Computed values

When an ordered monolayer of the carboxylic acid C7HF5O2 (R-COOH → RCOO* + H*, R = pentafluorophenyl, H* on a surface anion) on bare rutile TiO2(110) (2.61 molecules per nm², 1 per cell) is calculated with rev-vdW-DF2 (remark: this kind of calculation missed its lab check; sensitive to the slab's thickness; such tilts were far too large), the tilt angle of the tails relative to the surface normal is 7 degrees.
When an ordered monolayer of the carboxylic acid C9H18O2 (R-COOH → RCOO* + ½ H2, R = octyl) on bare Ni(111) (4.81 molecules per nm², 1 per cell) is calculated with rev-vdW-DF2 (remark: this kind of calculation missed its lab check; such tilts were far too large), the tilt angle of the tails relative to the surface normal is 31 degrees.